Simulation summary

Q: What does harmonic transition-state theory on r2SCAN+rVV10//rev-vdW-DF2 give for the reaction Zr(CH3O)(MeCp)(CH3)* → Zr(MeCp)(CH3)* + CH3O* on Al-terminated D023-ZrAl3(110) (remark: the same calculation in rev-vdW-DF2 missed its lab check on barriers)?
A: The log10 of the forward rate constant in s⁻¹ (200 °C) is 4.0, the log10 of the forward rate constant in s⁻¹ (300 °C) is 5.6, the log10 of the forward rate constant in s⁻¹ (400 °C) is 6.7 and the log10 of the backward rate constant in s⁻¹ (300 °C, per site at unit coverages) is 2.8.